- elemental silicon (Si), Ta<sub>i</sub>, charge 0, spin 1/2, about C3v symmetry, nucleus: Si with 4 Si at 2.32 to 2.48 Å and 1 Ta at 2.46 Å, 2.46 Å from the atom with the most spin, mean of 3 alike: HSE06 (remark: sensitive to the k-mesh) net spin on the atom (in its Voronoi cell) 0.024 electrons, net s spin on the atom (in its PAW sphere) -0.001 electrons, net p spin on the atom (in its PAW sphere) -0.001 electrons, net d spin on the atom (in its PAW sphere) 0.004 electrons